DFT results

- Mo-Cu-Al compound Mo2CuAl9 (P312, No. 149), neutral carbon interstitial, periodic cell with 36 atoms: HSE06 density of states within about 0.4 eV of the Fermi level 0.230 states/eV per atom
- Nb-W-Rh compound Nb6WRh (Pm-3, No. 200): HSE06 density of states within about 0.4 eV of the Fermi level 0.744 states/eV per atom
- Nb2WSe2S4 (Cm, No. 8): rVV10 density of states within about 0.4 eV of the Fermi level 0.362 states/eV per atom
- Ca3MgPd8 (Cm), neutral Mg-on-Pd antisite (site 3 of 4), 36-atom cell: HSE06 density of states within about 0.4 eV of the Fermi level 0.320 states/eV per atom
- yttrium copper silicide Y2Cu3Si (Fmmm, No. 69), neutral silicon-site vacancy, periodic cell with 36 atoms: PBEsol density of states within about 0.4 eV of the Fermi level 0.630 states/eV per atom
- Ag2In5 (I4/mmm), Ge substituting for In (site 2 of 3), 1 in 25: PBEsol density of states within about 0.4 eV of the Fermi level 0.385 states/eV per atom
- A15 V3Sn: LAK density of states within about 0.4 eV of the Fermi level 1.217 states/eV per atom
- strontium nickel antimonide Sr3Ni4Sb4 (I-42m, No. 121), neutral antimony on the nickel site, periodic cell with 33 atoms: r2SCAN density of states within about 0.4 eV of the Fermi level 0.598 states/eV per atom
- Ru-Cu-Pt-Al compound Ru2Cu7PtAl4 (Amm2, No. 38): r²SCAN+SOC density of states within about 0.4 eV of the Fermi level 0.615 states/eV per atom
- Ba-La-Pd-Sn compound Ba2LaPd4Sn3 (C222, No. 21), barium-site calcium, sublattice concentration 1/6: optPBE-vdW density of states within about 0.4 eV of the Fermi level 0.606 states/eV per atom
- strontium nickel silicide SrNiSi2 (P21/m, No. 11): optB86b-vdW density of states within about 0.4 eV of the Fermi level 0.450 states/eV per atom
- Y-Nb-Sn compound YNbSn (P4/nmm, No. 129): r²SCAN+D3(BJ)-ATM density of states within about 0.4 eV of the Fermi level 0.759 states/eV per atom
- manganese platinum nitride Mn3PtN (P-4m2, No. 115): HSE06 density of states within about 0.4 eV of the Fermi level 0.224 states/eV per atom, largest spin moment on one atom 3.748 μB
- YCo9Si2 (I41/amd), As substituting for Si, 1 in 4: r2SCAN density of states within about 0.4 eV of the Fermi level 0.891 states/eV per atom, spin polarisation near the Fermi level -52.72 %, net spin moment of the cell 26.22 μB, largest spin moment on one atom 1.677 μB
- Sr-Rh-Au-Ga compound SrRhAuGa2 (Cmme, No. 67), rhodium-site cobalt, sublattice concentration 1/6: N12 density of states within about 0.4 eV of the Fermi level 0.429 states/eV per atom
- Cr-Ir compound CrIr7 (Fm-3m, No. 225), chromium-site nickel, sublattice concentration 1/4: r²SCAN+rVV10 (remark: doubtful) density of states within about 0.4 eV of the Fermi level 0.810 states/eV per atom, spin polarisation near the Fermi level 14.33 %, net spin moment of the cell 4.419 μB, largest spin moment on one atom 2.637 μB
- Rh-Ni-Au-In compound RhNiAuIn (F-43m, No. 216), gold-site cadmium, sublattice concentration 1/8: r²SCAN+rVV10 density of states within about 0.4 eV of the Fermi level 0.518 states/eV per atom
- Sr-Zn-Ga compound SrZn3Ga9 (P-1, No. 2): r2SCAN density of states within about 0.4 eV of the Fermi level 0.319 states/eV per atom
- ScZrGa4 (Imm2), Ta substituting for Sc, 12.5% Ta: r2SCAN density of states within about 0.4 eV of the Fermi level 0.339 states/eV per atom
- Ti-Bi compound TiBi (P213, No. 198): LDA density of states within about 0.4 eV of the Fermi level 0.762 states/eV per atom
- scandium vanadium chromium oxide ScVCr2O6 (R3, No. 146), neutral chromium on the scandium site, periodic cell with 40 atoms: PBEsol density of states within about 0.4 eV of the Fermi level 0.358 states/eV per atom, spin polarisation near the Fermi level -86.66 %, net spin moment of the cell 13 μB, largest spin moment on one atom 2.386 μB
- Nb-Mo-Pt-Al compound NbMoPt2Al4 (Pmm2, No. 25), neutral molybdenum-site vacancy, periodic cell with 32 atoms: HSE06 density of states within about 0.4 eV of the Fermi level 0.391 states/eV per atom
- Rh-Pd-In compound RhPd2In4 (I4/mmm, No. 139), neutral carbon interstitial, periodic cell with 28 atoms: MS1 density of states within about 0.4 eV of the Fermi level 0.426 states/eV per atom
- vanadium carbide V3C (Pnma, No. 62): PBEsol density of states within about 0.4 eV of the Fermi level 0.803 states/eV per atom
- TaWSSe3 (Cm, No. 8): HSE06+D3(BJ) density of states within about 0.4 eV of the Fermi level 0.253 states/eV per atom
- La-Rh-In compound La3Rh2In3 (P-62m, No. 189): HSE06 density of states within about 0.4 eV of the Fermi level 0.585 states/eV per atom, shear modulus (Hill average) 25.73 GPa, Young's modulus (Hill average) 68.78 GPa, elastic constant C11 101.4 GPa, elastic constant C12 55.67 GPa, elastic constant C13 57.21 GPa
- TaW3Se6Te2 (P-6m2, No. 187), neutral tellurium-site vacancy, periodic cell with 36 atoms: r²SCAN+rVV10 density of states within about 0.4 eV of the Fermi level 0.218 states/eV per atom
- Hf4Ti3CN6 (R3m, No. 160): LDA density of states within about 0.4 eV of the Fermi level 0.341 states/eV per atom
- SrMgAg2Zn (C2): PBEsol density of states within about 0.4 eV of the Fermi level 0.497 states/eV per atom
- Mn-Pd-Ga compound MnPd3Ga2 (P4/mmm, No. 123): PBEsol density of states within about 0.4 eV of the Fermi level 0.465 states/eV per atom, spin polarisation near the Fermi level -16.18 %, largest spin moment on one atom 3.890 μB
- Pd-Ag compound Pd3Ag (Cmmm, No. 65): HSEsol density of states within about 0.4 eV of the Fermi level 0.692 states/eV per atom
- barium niobium oxide Ba2Nb5O9 (P4/mmm, No. 123), niobium-site indium (5-fold site), sublattice concentration 1/10: MGGAC density of states within about 0.4 eV of the Fermi level 0.202 states/eV per atom